Crystal	Space group	Case	Functional	Remark	Result
amorphous In-Ga oxide (In:Ga = 1:2)	-	In atom (bonded to 6 O; to 5 O without the defect; 3.14 Å from the defect) at an O vacancy (charge +2; the missing O was bonded to 2 In and 1 Ga; nearest metals In at 2.1 Å, Ga at 2.2 Å, In at 2.5 Å, In at 2.9 Å and In at 3.1 Å)	r2SCAN meta-GGA	not checked against measurements; a learned potential made the glass; includes a lasting rearrangement of the glass; without the cell's charged background, about 0.2 eV higher per unit of positive charge; with the core hole its sign may differ	In 1s XPS binding energy shift (initial-state approximation) referenced to the mean of all In sites in the defect-free film -0.33 eV; initial-state contribution to the In 1s binding energy shift, referenced to the same atom with no defect present -0.24 eV
F-terminated Ge(100)-(2×1), one F per dimer atom	-	etch step (*Ge)GeF3 + Br(g) → *Ge• + GeBrF3(g) (Br• breaking the last Ge-Ge back bond; once the site has reacted with 2 F2), 1.28 nm² slab cell	RPBE//r2SCAN+rVV10	not checked against measurements; other bonds change too; without the halogen atom's spin-orbit coupling	overall reaction energy, separated reactants to separated products -2.12 eV; final-state energy before desorption, relative to the separated reactants -1.68 eV
theta-Al2O3	C2/m	interstitial H next to interstitial H, charge +1, spin 1/2, about C1 symmetry, nucleus: O with 4 Al at 1.82 to 2.00 Å, 2.25 Å from the atom with the most spin	HSE06 hybrid DFT	this charge is never the stable one	¹⁷O isotropic hyperfine coupling constant -22.8 MHz; ¹⁷O dipolar hyperfine coupling T (A∥ = a_iso + 2T) -5.18 MHz; electric quadrupole interaction constant eQV_zz/h of O-17 -0.88 MHz; η 0.30; Voronoi spin population of the atom 0.029 electrons; site-projected net spin of s character (PAW sphere) 0.003 electrons
single Fe adatom at a close-packed step of Nb(110)	-	-	transition-state theory on PBEsol	the same calculation in r2SCAN+rVV10 missed its lab check on barriers; the adatom is metastable, as it's lower once it enters or rearranges the surface	per-path rate constant for hopping along the foot of the step at 25 °C 650000 s⁻¹; per-path rate constant for hopping along the foot of the step at 100 °C 1.4e+07 s⁻¹; per-path rate constant for hopping along the foot of the step at 250 °C 4.5e+08 s⁻¹; per-path rate constant for hopping along the foot of the step at 400 °C 3.2e+09 s⁻¹
the reaction Zr(C2H5)Cl3* → Zr(C2H4)Cl3* + H* on Al-terminated D023-ZrAl3(110)	-	-	optB88-vdW//rev-vdW-DF2	the same calculation in rev-vdW-DF2 missed its lab check; the barrier may be too low, as DFT didn't follow the whole path	activation energy from the adsorbed reactant 0.68 eV
gas-phase protolysis WH2Cp2 + (CH3)2NNH2 → WH(CH3N(CH3)NH)Cp2 + H2	-	-	PW6B95-D3(BJ)//ωB97X-D3(BJ)	the same calculation in ωB97M-V missed its lab check on transition metals' reaction enthalpies	298 K reaction enthalpy 38.0 kJ/mol
amorphous In-Ga-Zn oxide (In:Ga:Zn = 2:3:1)	-	In atom (bonded to 5 O; to 6 O without the defect; 2.86 Å from the defect) at an O vacancy with one H 2.9 Å away (charge -1; as H on metal; the missing O was bonded to 2 In and 2 Ga; the metals nearest to the vacant site are Zn at 0.9 Å, In at 2.2 Å, In at 2.4 Å, Ga at 2.6 Å and Zn at 3.4 Å)	LAK on r2SCAN geometries	such values missed their lab check, which had only other elements; a learned potential made the glass; metals trap two of the electrons, and in HSE06 such forms are almost never as stable as charge +1	C_Q(¹¹⁵In) -155 MHz
In-Ga-Zn oxide (amorphous, 3:1:2 metal atomic ratio)	-	In atom (bonded to 5 O; to 6 O without the defect; 2.12 Å from the defect) at an O vacancy (charge 0; the missing O was bonded to 4 In; nearest metals In at 2.0 Å, In at 2.1 Å, In at 2.2 Å, In at 2.6 Å and Ga at 3.5 Å)	HSE06 on r2SCAN geometries	such values missed their lab check, which had only other elements; a learned potential made the glass; includes a lasting rearrangement of the glass	C_Q(¹¹⁵In) 229 MHz
NaCl-type AlN with titanium substituting for 2.08% of the cations and carbon for 2.08% of the anions	-	fully relaxed, single Al47TiCN47 SQS	r2SCAN+rVV10	not checked against measurements	lattice parameter a 4.044 Å
anatase (titanium dioxide)	-	Mn on the Ti site (MnTi), charge +1, spin 2, about Cs symmetry, nucleus: O with 1 Mn at 1.88 Å and 2 Ti at 1.95 Å, 1.88 Å from the atom with the most spin	HSE06 hybrid DFT	a lower, rearranged state exists; a state with opposed spins is lower; the ground state is unsure	¹⁷O isotropic hyperfine coupling constant 0.10 MHz; ¹⁷O dipolar hyperfine coupling T (A∥ = a_iso + 2T) 2.64 MHz; electric quadrupole interaction constant eQV_zz/h of O-17 3.28 MHz; η 0.78; Voronoi spin population of the atom 0.001 electrons; atomic p spin population ρp (PAW sphere) -0.007 electrons
Ta2C (tantalum hemicarbide)	P-3m1	Ge on the C site (GeC), element-rich limits at μi = μi(pure element) or where a vacancy formation energy reaches zero, other compounds neglected	optB86b-vdW on r2SCAN geometries	not checked against measurements	Ge impurity formation energy in the Ta-rich limit, referenced to bulk Ge 2.92 eV; Ge impurity formation energy in the C-rich limit, referenced to bulk Ge 4.91 eV
a-InGaZnO (In:Ga:Zn = 4:2:3) with one O atom replaced by F	-	site-averaged	DD-PBE0	a learned potential made the glass; not checked against measurements; a lower hop is often missed; one hop doesn't show how mobile it is	minimum migration barrier for a single F hop in the +1 charge state 1.68 eV
w-CuBr with a 180° domain wall on (10-10)	-	IDB* running along the zigzag direction	LDA on r2SCAN+rVV10 geometries	not checked against measurements; the functionals may have ended in unlike forms of the wall; a lower form on the path isn't counted	γDW -24.1 mJ/m²
SiHCl2 adsorbed on Si-terminated TaSi2(10-12) precovered with 11.8 Si per nm²	-	1.53 nm² cell	rev-vdW-DF2	this method missed its lab check on clean surfaces	E_form (ref. HCl(g), SiH4(g), H2(g)) -2.54 eV
ordered In0.5Al0.5P	P-4m2	Zr on the In site (ZrIn)	r2SCAN with HSE06 band edges + a polaron self-interaction correction	such peaks were too low in GaN; this method missed its lab check on levels	PL peak position for radiative hole capture by the 0 charge state 1.28 eV
the aqueous oxidation of the Si-Si bond of SiH(SiH3)2-SiH3 (a cluster model of silicon) by HO2⁻	-	no further explicit waters, etchant at 1 mol/L, multistep oxidation	PBE0-D3(BJ)/SMD//B3LYP-D4	this method missed its lab check; with so few waters the barrier may be far off	Δ‡G at 25 °C (greatest increase from the reactants or any preceding local minimum) 25.0 kJ/mol; log10 of the reaction rate per bond in 1/s from the Eyring equation at 25 °C with 1 M etchant 8.4
monoclinic zirconia	-	W on the Zr site (WZr), charge +1, spin 1/2, about C1 symmetry, nucleus: Zr with 7 O at 2.05 to 2.27 Å, 3.44 Å from the atom with the most spin	HSE06 hybrid DFT	not checked against measurements	CQ(⁹¹Zr) -25.6 MHz; η 0.42
reaction Hf(N(CH3)2)CpN* → HfCpN* + N(CH3)2* on Hf/N-terminated HfN(100)	-	-	r2SCAN+rVV10//rev-vdW-DF2	this method puts whole depositions too far uphill	ΔE of reaction with adsorbates at infinite separation 0.91 eV
gaseous AlMe2(OAc)	-	name: (acetato)dimethylaluminium	binary-encounter-Bethe (BEB) theory on Hartree-Fock orbitals with an ωB97M-V threshold	this method missed its lab check	peak electron-impact total ionization cross section (TICS) 15.1 Å²
reaction 2 Ni(iPr-amd)2(g) + 1/2 Si2Cl6(g) + 15/2 H2(g) → Ni2Si(s) + 4 CH3CH(CH3)NCHCH3(g) + 4 CH3CHCH2(g) + 3 HCl(g) + 4 NH3(g)	-	iPr-amd: N,N'-diisopropylacetamidinate	ωB97M(2) with measured sublimation enthalpies and rev-vdW-DF2's formation energy of the solid	the same calculation in ωB97M-V missed its lab check	ΔHr at 298 K 0.33 eV
a Ga dangling bond (backed by three N) with added NH2 near the interface of Al2O3 on Al0.25Ga0.75N(0001)	-	0.8 Å into the Al0.25Ga0.75N from interface 1, the Ga face, (0001), of Al0.25Ga0.75N against Al2O3	r2SCAN meta-GGA	one site in one model; the site was built around H, so may be tight; a lower structure may be missing; its depth differs with its charge; not checked against measurements	energy released on binding a free NH2 radical (positive if bound), charge +1 throughout 1.14 eV; ΔEb (positive if bound) relative to a free NH2 radical for EF = E_VBM(Al0.25Ga0.75N) 1.14 eV
a regular Ge-Ge bond near the interface of GeO2 on Ge(001) (model 2)	-	0.3 Å into the Ge from interface 1, at a site bonded to 3 Ge + 1 O	r2SCAN meta-GGA	one site in one model; shallow levels aren't counted	single stable charge state over the full range of EF in the Ge gap 0.00 e
Mo(110) (clean)	-	band of the C-H stretch of CH3 bonded to C (the lower in wavenumber of 2 such; one mode per cell) at the reacting site after the step ZnEt2 → ZnEt* + Et*, 1.1 nm² per periodic cell	rev-vdW-DF2	not checked against measurements; the product may have lower forms	IR intensity per cell with the field normal to the surface 4.5 km/mol
hydroxylated hexagonal La2O3(0001), with 10.0 OH per nm²	-	O atom (in C6H17HfN2O; bonded to H and Hf, and to La of the surface; accepting an H bond from O) of the adsorbed product of the step O-Hf(NEtMe)3* + H2O → O-Hf(NEtMe)2(OH)* + HNEtMe (earlier: Hf(NEtMe)4 binds at O-H and loses NEtMe as HNEtMe), coverage 0.83 per nm²	r2SCAN+rVV10	one of several forms of this termination; the surface is metastable, as it has a lower form; the product may have lower forms	length of the O–H bond 0.96 Å; length of the O–Hf bond 2.08 Å; r(O_ads–La_surf) 2.94 Å; H···A distance as acceptor A in O–H···A 2.02 Å; vertical offset Δz from the highest non-H atom of the pre-adsorption surface 1.3 Å
rutile tin dioxide	-	Mn on the Sn site (MnSn), charge 0, spin 3/2, about D2h symmetry, nucleus: O with 1 Mn at 1.94 Å and 2 Sn at 2.08 to 2.09 Å, 1.94 Å from the atom with the most spin, mean of 4 alike	r2SCAN on HSE06 geometries	-	electric quadrupole interaction constant eQV_zz/h of O-17 6.78 MHz; Voronoi spin population of the atom 0.011 electrons
Mo3Al	Pm-3n	C trapped at a vacancy of Mo, C next to 4 Mo and 2 Al, including the vacancy's formation, C taken from CH4 with release of H2, removed Mo referred to the pure element	r2SCAN+rVV10 on rescaled r2SCAN geometries	not checked against measurements	solution energy E_sol excluding zero-point energy 5.43 eV; solution energy including r2SCAN zero-point energy 4.83 eV
wurtzite aluminum nitride	-	complex formed by Hf on the Al site and Zr on the Al site (HfAl–ZrAl), charge -1, spin 1/2, about Cs symmetry, nucleus: Al with 4 N at 1.88 to 1.90 Å, 5.41 Å from the atom with the most spin, mean of 2 alike	r2SCAN on HSE06 geometries	-	quadrupole coupling constant CQ(²⁷Al) 1.77 MHz; Voronoi spin population of the atom 0.003 electrons
gaseous GeMe(SiH3)	-	name: methyl(silyl)germanium	binary-encounter-Bethe (BEB) theory on G0W0 levels//ωB97X-D3(BJ)	not checked against measurements	total cross section for ionization by electron impact at 70 eV 12.4 Å²; total cross section for ionization by electron impact at 100 eV 11.4 Å²; total cross section for ionization by electron impact at 200 eV 8.31 Å²; total cross section for ionization by electron impact at 500 eV 4.58 Å²; total cross section for ionization by electron impact at 1000 eV 2.70 Å²
O vacancy with added H near the amorphous La2O3/amorphous SiO2 interface	-	3.1 Å from interface 1 on the amorphous La2O3 side	r2SCAN meta-GGA	one site in one model; the passivant doesn't stay bonded at the defect; this method missed its lab check	O–H bond length in charge state +3 0.995 Å; harmonic O-H stretch wavenumber, charge state +3 3109 cm-1; anharmonic oxygen-hydrogen stretching wavenumber, charge +3 2700 cm-1; harmonic O-D stretch wavenumber at charge state +3 2263 cm-1; O-D stretch frequency including anharmonicity, defect charge +3 2054 cm-1
reaction AlH(N(CH3)2)* → Al(N(CH3)2)* + H* on Al/Cu-terminated θ-CuAl2(101)	-	-	r2SCAN+rVV10//rev-vdW-DF2	the same calculation in rev-vdW-DF2 missed its lab check	activation energy from the adsorbed reactant 0.59 eV
polar orthorhombic (Pca21) Hf0.5Zr0.5O2 with La on 12.5% of the cation sites, Ti on 6.25% of the cation sites and compensating vacancies on 3.12% of the O sites	-	stress-free, one quasi-random Hf13Zr13La4Ti2O62 cell, single domain, axis 1 the long one and 3 along the polarization as counted from fluorite	r2SCAN+rVV10	not checked against measurements	piezoelectric charge coefficient (d31) 3.0 pm/V; piezoelectric charge coefficient (d32) -2.2 pm/V; piezoelectric charge coefficient (d15) 4.2 pm/V; piezoelectric charge coefficient (d24) 13.6 pm/V
MFM capacitor at V = 0 (film: Pca21 Hf0.5Zr0.5O2 (001), both electrodes: W (110))	-	8 cation planes thick, ordered alloy, bcc W strained to fit the film, abrupt single-domain model, polarization counted from cubic fluorite, with Nb in place of the metal of the electrode's first plane at its top interface, at the bottom electrode	LDA on r2SCAN+rVV10 geometries	the same calculation in r2SCAN+rVV10 missed its lab check; includes any change in the interface's bonding	ΔφBn on switching P from pointing toward the electrode to pointing away from it -0.52 eV